Simulation summary

PBEsol ΔSCF on r²SCAN+rVV10 geometries predicts that a surface Ru atom (bonded to 9 Ru, and to F of the adsorbate; level with the adsorbate-free surface's top heavy atom) beside reacted ClF3 (split into ClF2 (on Ru) and F (on Ru)) on Ru(0001) surface with a monolayer of hydrogen adsorbed at fcc hollow sites (adsorbed at an areal density of 0.99/nm²) (remark: its lab check passed, but had no case like this; other products may be lower) has a core-level Ru 3d5/2 binding energy (from the Fermi level, calibrated to one measured line) of 280.15 eV and a core-level Ru 3d5/2 binding-energy shift (relative to the substrate's own line) of 0.15 eV.